Simulation summary

When tetragonal Hf₈Ta (I4/mmm) is calculated with r2SCAN, the mass density is 13.61 g/cc, the mean nearest-neighbor separation is 3.107 Å, the a-axis lattice constant is 9.413 Å, the c lattice constant is 4.431 Å and the average Hf-site bond length (14 nearest neighbors) is 3.320 Å.